Calculated properties

We ran PBEsol on K migration by the interstitial mechanism in monoclinic ZrO2 in P21/c (path: the lowest for long-range travel along one line, charge +1) (remark: not checked against measurements) and found that its migration barrier is 1.99 eV.

When the gas-phase reaction Ru(dmbd)(CO)2 + Si(NH2)(OSiH3)3 → RuH(NHSi(OSiH3)3)(dmbd)(CO)2 (second reactant: a molecular model of an amino group on oxide; surface modeled: silicon oxynitride; dmbd: 2,3-dimethylbutadiene) is calculated with ωB97M-V//ωB97X-D3(BJ) (remark: not checked against measurements), the enthalpy change of the reaction at 298 K is 4.5 kJ/mol, the molar Gibbs energy change on reaction at 100 °C and a pressure of 1 bar is 90.8 kJ/mol, the molar Gibbs energy change on reaction at 200 °C and a pressure of 1 bar is 113.9 kJ/mol, the molar Gibbs energy change on reaction at 300 °C and a pressure of 1 bar is 136.7 kJ/mol and the molar Gibbs energy change on reaction at 400 °C and a pressure of 1 bar is 159.4 kJ/mol.

We ran CCSD(T)//PBE0-D3(BJ) on the gas-phase reaction AlMe3 → AlMe2 + Me (remark: not checked against measurements) and found that its bond strength as the dissociation enthalpy at T = 298 K is 344.5 kJ/mol.

When the reaction As-As + H2O → As-OH + H-As of one molecule with one As-As bond in a-As2Se3 (at one 2.52 Å bond picked for a low transition state, with the attacked As bonded to 2 Se and 1 As, and the leaving As to 2 Se and 1 As at angles of 86° and 96° to the bond) is calculated with r2SCAN+rVV10 (remark: this method missed its lab check on reaction energies; a learned potential made the glass; other bonds change too; includes a lasting rearrangement of the glass), the energy change on reaction, starting from the free gas and the gas-free glass (negative when favoured) is 0.55 eV.